DFT results

[r²SCAN on HSE06 geometries] C [Fd-3m], Ti on C's site, charge +1, spin 1/2, about C1 symmetry, nucleus: Ti with 12 C at 1.81 to 2.61 Å, part of the defect and with the most spin (remark: transition-metal guests' couplings missed their lab check; much of the isotropic part may be the PAW potential's error; the orbital term is left out, and may be large; in a test radical the isotropic part was over 25% off the all-electron value): isotropic part of the ⁴⁷Ti hyperfine tensor = -2.63 MHz
[PBEsol on HSE06 geometries] tetragonal SrTiO3 [I4/mcm], Re on Ti's site, charge +2, spin 1/2, about C1 symmetry, nucleus: Ti with 6 O at 1.89 to 2.01 Å, 3.95 Å from the atom with the most spin (remark: hardly checked against measurements for such a metal; some of the distortion may be the host's own): isotropic part of the ⁴⁷Ti hyperfine tensor = 2.02 MHz, dipolar hyperfine constant T for ⁴⁷Ti (A∥ = a_iso + 2T) = 0.64 MHz
[r²SCAN on HSE06 geometries] monoclinic ZrO2 [P21/c], Ti on Zr's site next to a vacancy of O, charge 0, spin 1, on the O site with 3 Zr at a mean 2.09 Å, about C1 symmetry, nucleus: Ti with 6 O at 2.04 to 2.28 Å, part of the defect and with the most spin (remark: transition-metal guests' couplings missed their lab check; much of the isotropic part may be the PAW potential's error; the orbital term is left out, and may be large; in a test radical the isotropic part was over 25% off the all-electron value): isotropic part of the ⁴⁷Ti hyperfine tensor = -2.48 MHz
[r²SCAN on HSE06 geometries] rutile TiO2, point defect Co_Ti, charge 0, spin 1/2, about C1 symmetry, nucleus: Ti with 6 O at 1.88 to 2.01 Å, 3.5 Å from the atom with the most spin (remark: hardly checked against measurements for such a metal; a lower, rearranged state exists; in a test radical the isotropic part was over 25% off the all-electron value): isotropic part of the ⁴⁷Ti hyperfine tensor = 1.16 MHz, dipolar hyperfine constant T for ⁴⁷Ti (A∥ = a_iso + 2T) = 0.02 MHz
[HSE06] β-Si3N4, Ti_Si-Si_N complex, charge +3, spin 1, on the N site with 3 Si at a mean 1.74 Å, about Cs symmetry, nucleus: Ti with 6 N at 2.47 to 2.61 Å and 3 Si at 2.71 to 2.80 Å, part of the defect and with the most spin (remark: transition-metal guests' couplings missed their lab check; much of the isotropic part may be the PAW potential's error; the orbital term is left out, and may be large): isotropic part of the ⁴⁷Ti hyperfine tensor = 26.2 MHz